{"compound": "ordered Sn₀.₄₃₇₅Ge₀.₅₆₂₅", "space_group": "P3m1", "system": "point defect V_{Ge}⁰ (site 9 of 9), 48-atom simulation cell, Ge-rich chemical potentials", "method": "DFT (PBEsol)", "remark": "doubtful", "formation energy [eV]": 1.16}
{"compound": "BaGa2Si2", "space_group": "Cmcm", "system": "neutral O interstitial, 30-atom cell, from the pure elements", "method": "SevenNet-l3i5 (machine-learned potential)", "formation energy [eV]": -3.33}
{"compound": "Ta₁₀Ga₆C", "space_group": "P3̄1m", "system": "point defect V_{Ta}⁰ (site 2 of 3), vs. pure elements, 34 atoms/cell", "method": "r2SCAN meta-GGA", "formation energy [eV]": 1.77}
{"compound": "ordered MoVS₃.₅Te₀.₅", "space_group": "P3m1", "system": "point defect Vac_{Mo}⁰ (6-fold site), vs. pure elements, 36 atoms/cell", "method": "HSE06+D3(BJ)", "remark": "doubtful: it includes the strain energy of another functional's geometry", "formation energy [eV]": 7.14}
{"compound": "Rb₂KOCl", "space_group": "Cmcm", "system": "point defect Liᵢ⁰, vs. pure elements, 30 atoms/cell", "method": "HSE06 hybrid DFT", "remark": "doubtful: it includes the strain energy of another functional's geometry", "formation energy [eV]": 0.44}
{"compound": "Cd5B3O9Cl", "space_group": "Cm", "system": "neutral B vacancy (site 2 of 2), 36-atom cell, from the pure elements", "method": "r²SCAN+D4", "remark": "doubtful: it includes the strain energy of another functional's geometry", "formation energy [eV]": 8.83}
{"compound": "TaMo₄N₅", "space_group": "Amm2", "system": "point defect Nᵢ⁰, vs. pure elements, 50 atoms/cell", "method": "HSE06 hybrid DFT", "remark": "doubtful: it includes the strain energy of another functional's geometry", "formation energy [eV]": 4.05}
{"compound": "Y₈GeSe₃S₃", "space_group": "R3̄m", "system": "point defect V_{Y}⁰ (5-fold site), vs. pure elements, 30 atoms/cell", "method": "PET-MAD-S 1.6 (machine-learned potential)", "formation energy [eV]": 2.49}
{"compound": "Li₄Ca₃Si₂N₆", "space_group": "C2/m", "system": "point defect V_{N}⁰ (4-fold site), vs. pure elements, 30 atoms/cell", "method": "DFT (PBEsol)", "formation energy [eV]": 4.43}
{"compound": "magnesium boron nitride", "space_group": "P4/mmm", "system": "point defect Bᵢ⁰, vs. pure elements, 56 atoms/cell", "method": "BEEF-vdW", "remark": "doubtful: it includes the strain energy of another functional's geometry", "formation energy [eV]": 2.21}
{"compound": "Y₃MoC₃", "space_group": "Cmcm", "system": "point defect V_{C}⁰ (site 2 of 2), vs. pure elements, 28 atoms/cell", "method": "DFT-LDA", "remark": "doubtful: it includes the strain energy of another functional's geometry", "formation energy [eV]": 1.31}
{"compound": "In3GaP4", "space_group": "I-42m", "system": "neutral Ga-on-In antisite (site 1 of 2), 32-atom cell, from the pure elements", "method": "DFT-LDA", "remark": "doubtful: it includes the strain energy of another functional's geometry", "formation energy [eV]": -0.05}
{"compound": "Ca₃InO", "space_group": "Pm3̄m", "system": "point defect V_{In}⁰, vs. pure elements, 35 atoms/cell", "method": "r2SCAN meta-GGA", "formation energy [eV]": 1.86}
{"compound": "In₂Ga₃AlAs₆", "space_group": "P2", "system": "point defect V_{As}⁰ (next to 2 Ga and 2 In), vs. pure elements, 24 atoms/cell", "method": "HSE06 hybrid DFT", "remark": "doubtful: it includes the strain energy of another functional's geometry", "formation energy [eV]": 3.03}
{"compound": "ordered Al₂Zr₀.₅Ti₀.₅O₅", "space_group": "Amm2", "system": "point defect V_{O}⁰ (next to 2 Al and 2 Zr), vs. pure elements, 48 atoms/cell", "method": "HSE06 hybrid DFT", "formation energy [eV]": 6.16}
{"compound": "Pd2Sn", "space_group": "P-62m", "system": "neutral Sn vacancy (9-fold site), 27-atom cell, Sn-rich", "method": "MACE-MPA-0 (machine-learned potential)", "formation energy [eV]": 2.14}